Computed values

* La$_3$PdGa$_5$O$_{14}$ (lanthanum palladium gallium oxide) in P321: HSE06 optical dielectric constant 3.99, refr. index 2.00, birefringence Δn 0.059, below-bandgap Fresnel reflectance 0.111, α$_{el}$ 36.1 Å³ per formula unit